First-principles data

## β-MoSi$_{2}$, silicon-site palladium, site fraction 1/18
rVV10 results
remark: doubtful: it includes the strain energy of another functional's geometry
substitution energy: 0.66 eV